First-principles data

At the PBEsol level, Ge in Fd-3m (in compression along [111], other stresses relaxed) shows a compressive Cauchy stress at a compressive strain of 12% of 15.5 GPa, a compressive Cauchy stress at a compressive strain of 14% of 16.5 GPa, a compressive Cauchy stress at a compressive strain of 15% of 17.0 GPa, a compressive Cauchy stress at a compressive strain of 16% of 16.8 GPa, a compressive Cauchy stress at a compressive strain of 16.5% of 16.8 GPa and a compressive Cauchy stress at a compressive strain of 17% of 16.3 GPa.
According to r2SCAN, B on Al's site next to C on N's site in wurtzite AlN in P63mc (in its lowest form at each charge) (remark: not checked against measurements) has a lowest eigenvalue of the elastic dipole tensor in charge state 0 (positive for lattice expansion) of -11.8 eV, a P<sub>2</sub> (q = 0), elastic dipole tensor eigenvalue with P<sub>1</sub> ≤ P<sub>2</sub> ≤ P<sub>3</sub> (positive for expansion) of -7.0 eV and a maximum eigenvalue of the elastic dipole tensor P<sub>ij</sub> for q = 0 (positive = expansive) of -5.5 eV.
At the B3LYP-D4/C-PCM level, the transition state in the aqueous oxidation of the Ge-H bond of Ge(SiH3)(OH)2-H (a cluster model of SiGe) by HO2⁻ (3 further explicit waters, etchant at 1 mol/L, one-step oxidation; at this point: Ge-O forms, H-O forms, Ge-H breaks and O-O breaks) shows a Ge–H(leaving group) distance of 1.641 angstrom, an imaginary frequency magnitude of 749 cm-1, a forming Ge–O bond distance of 2.015 angstrom and an angle between the forming bond and the leaving-group bond of 52 deg.
At the RPBE level, atomic H adsorbed on θ-TaN(0001), with a full layer of NH in the places of the next N (coverage 1.12 per nm²) (remark: an idealized termination) shows a shortest H(adsorbate)-Ta(surface) bond length of 1.78 angstrom.
According to LAK on r²SCAN geometries, an O atom (bonded to 1 In, 1 Ga and 2 Zn at 1.88 to 2.44 Å) in InGaZnO<sub>4</sub> with an amorphous structure (non-defective cell, melt-quench realization 7) (remark: such values missed their lab check; a learned potential made the glass; the sign means little, as η is near 1) has a C_Q(¹⁷O) of 2.09 MHz.
At the HSE06 level, the B–O complex (B<sub>Si</sub>–O<sub>N</sub>) in beta-silicon nitride in No. 176 (charge -1, spin 1/2, on the N site with 3 Si at a mean 1.74 Å, about C1 symmetry, nucleus: N with 3 Si at 1.71 to 1.74 Å, 2.86 Å from the atom with the most spin) (remark: this charge is never the stable one) shows a site-projected net spin of p character (PAW sphere) of 0.011 electrons.
According to r2SCAN, H_i in a-Ga-Zn-O (Ga:Zn = 1:1) (site-averaged) (remark: a learned potential made the glass; not checked against measurements; the RPA puts such levels lower in energy) has a depth of the (+1/-1) level below the conduction band edge with only the hydride included in charge state -1 of -0.56 eV.
At the r²SCAN-D4//ωB97X-D3(BJ) level, gaseous ZnCl(dmp) (name: chloro(3-dimethylaminopropyl)zinc) (remark: not checked against measurements; the ion is at best metastable; a dipole-bound anion wouldn't show in this basis) shows an electron affinity E(optimized neutral) − E(optimized anion) of -0.12 eV.